Computed values

compound, space group, system, functional, remark, result
Cu2O, -, "Na migration by the interstitial mechanism, cuprite, charge +1", RPA+ on r²SCAN's orbitals, this method missed its lab check, Em (3D) 0.17 eV
hexagonal BN, -, "interstitial Cr diffusion, charge state 0", HSE06, "At the highest saddle the closed shell isn't the lowest electronic state; If the spin changes on the way, to 4 unpaired electrons, the barrier in r2SCAN could be as low as 0.35 eV; If the spin changes on the way, to 4 unpaired electrons, the barrier in HSE06 could be as low as 0.19 eV; If the spin changes on the way, to 2 unpaired electrons, the barrier in r2SCAN in the smaller cell could be as low as 1.31 eV", migration energy in the (0 0 1) plane 2.22 eV
monoclinic O2Zr, -, "interstitial H diffusion, charge state +1", HSE06, this method missed its lab check, diffusion barrier in the (1 0 0) plane 0.47 eV
zinc blende GaSb, -, "interstitial P diffusion, charge state +1", CCSD(T) embedded in RPA+, "The region's orbitals weren't clearly set apart from the rest in both structures, so the two regions may not be alike; The program warned of embedding_orbital_count_uncertain", Em (3D) 0.58 eV
Ag2FeSnS4, I-42m, "Ag migration by the interstitial mechanism, charge: 1, path: the easiest", r²SCAN on a learned potential's paths, -, diffusion energy barrier 0.04 eV
TiO2, I41/amd, "Pd migration by the interstitial mechanism, anatase, charge +2", r2SCAN, -, Em (3D) 1.36 eV
polar orthorhombic HfO2, -, "S–vacancy pair moving on the O sublattice, charge state +2", RPA+ on HSE06's orbitals, this method missed its lab check, Em along [0 0 1] 1.70 eV
4H-CSi, -, "interstitial Ge diffusion, charge state 0", RPA+ on HSE06's orbitals, this method missed its lab check, diffusion barrier in the (0 0 1) plane 1.80 eV
diamond-cubic Si, -, "interstitial W diffusion, charge state +1, unpaired electrons: 1", RPA+ on HSE06's orbitals, "If the spin changes on the way, to 3 unpaired electrons, the barrier in r2SCAN could be as low as 2.05 eV; If the spin changes on the way, to 3 unpaired electrons, the barrier in HSE06 could be as low as 1.92 eV", Em (3D) 2.24 eV
rutile-type O2Ru, -, "O vacancy (Vac_O) diffusion, path: the easiest", r²SCAN on a learned potential's paths, -, diffusion energy barrier 1.69 eV
BaZrWO6, P-31c, "O migration by the vacancy mechanism, charge: -2, path: the easiest", r²SCAN on a learned potential's paths, -, diffusion energy barrier 1.09 eV
TaN, P-6m2, "V migration by the vacancy mechanism, WC-type, on Ta's site, paired with a vacancy of Ta", r2SCAN, -, "migration energy in the (0 0 1) plane 3.42 eV; maximum E_saddle among steps that move the dopant 2.90 eV; Em (3D, upper bound) 4.09 eV"
β-N4Si3, -, "interstitial Mn diffusion, charge state +2, unpaired electrons: 5", r2SCAN, -, Em along [0 0 1] 0.02 eV
bulk 2H-S2W, -, "interstitial Mg diffusion, charge state +2", r2SCAN, -, migration energy in the (0 0 1) plane 1.12 eV
Ti4Ge3Si, P21/m, "Ge migration by the vacancy mechanism, path: the easiest", r²SCAN on a learned potential's paths, -, diffusion energy barrier 0.68 eV
zinc blende SeZn, -, "interstitial Ge diffusion, charge state 0", RPA+ on HSE06's orbitals, this method missed its lab check, Em (3D) 0.56 eV